Computed values

| formula | space group | system | theory | IP [eV] | experiment |
|---|---|---|---|---|---|
| (100)-oriented LiMgBN₂ surface | I-4m2 | 3.8 Å film | DFT (r2SCAN) | 4.89 | - |
| (110)-oriented InAlAsSb surface | Pmn2₁ | 11.2 Å film | SCAN | 5.11 | - |
| (11-20)-oriented Hg₂ZnTe₃ surface | P3m1 | 6.7 Å film | HSE12s | 5.52 | - |
| Mg2BN2Br | - | (010) film, about 10 Å thick | DFT (PBEsol) | 5.26 | - |
| (11-20)-oriented Sr₂AsI surface | R-3m | 4.6 Å film | DFT (PBEsol) | 3.61 | - |
| (001)-oriented Tl₂TeCl₂Br₄ surface | C2/m | 12.1 Å film | r2SCAN+rVV10 | 6.49 | - |
| (001)-oriented Sr₄CaO₅ surface | I4/m | 10.1 Å film | DFT (PBEsol) | 3.68 | - |
| (010)-oriented MgCdSSe surface | Pm | 18.7 Å film | DFT (PBEsol) | 6.07 | - |
| GaSb (gallium antimonide) | P4₂/mnm | (001) facet, 4.3 Å film | vdW-DF2 | 5.42 | GaSb (F-43m): ionisation energy 4.8 eV (photoemission threshold) |
| (010)-oriented Ge₃SSeTe surface | Cm | 4.0 Å film | HSEsol | 5.34 | - |
| PtS2 | - | sheet | DFT (r2SCAN) | 6.64 | - |
| Rb3BAs2 | C2/c | (110) surface, 13.0 Å film | DFT (r2SCAN) | 2.76 | - |
| HfV2SnS8 | Pm | sheet, 1 layer | HSE06+D3(BJ) | 6.51 | - |
| (100)-oriented In₃Ga₂As₅ surface | C2 | 14.0 Å film | hybrid DFT (HSE06) | 4.72 | - |
| (010)-oriented Hg₂ZnS₃ surface | Cmc2₁ | 10.5 Å film | hybrid DFT (HSE06) | 6.24 | - |
| (11-20)-oriented Na₂AgAuTe₂ surface | P-6m2 | 7.0 Å film | DFT (PBEsol) | 4.96 | - |